[r2SCAN meta-GGA] Ca3AlAs3 (Cmce): volume = 25.2 Å³ per atom